Formula & System & Theory & Remark & Switching barrier [meV per formula unit] & Energy of the reversed state relative to the start, with the dopants left in place [meV per formula unit] & Spontaneous polarization (half the charge switched along c) [μC/cm²] \\
\hline
ZnO (wurtzite), Li content 4.17% and Al content 4.17% of cation sites & stress-free, one Zn44Li2Al2O48 SQS, homogeneous ferroelectric reversal along the path through the layered-hexagonal nonpolar reference & r²SCAN & not checked against measurements & 107.6 & -0.9 & 85.3 \\